When BaGeTeO6 (P312) is calculated with r2SCAN, the atomic volume is 14.7 Å3/atom.

When LuMg2TaN4 (lutetium magnesium tantalum nitride) (C2/c, No. 15) is calculated with G₀W₀@r2SCAN (with r2SCAN's spin-orbit coupling added), the minimum vertical band gap from one-shot GW with spin-orbit coupling is 2.40 eV and the calculated difference between the direct and fundamental band gaps (G0W0+SOC) is 0.05 eV.